clean (0001) surface of cobalt, recoil ejection of Co from the surface, PKA: outermost Co, 9 Co-Co bonds to the surface, recoil energy 7.9 eV at polar angle 25° from the outward normal, random unblocked azimuth, 0.63 nm² cell, 0 K, single MD trajectory by r²SCAN molecular dynamics → site-projected magnetic moment of the Co (atomic spheres) at 104.24 fs 2.51 μ_B, site-projected magnetic moment of the Co (atomic spheres) at 131.43 fs 2.55 μ_B, site-projected magnetic moment of the Co (atomic spheres) at 169.38 fs 2.52 μ_B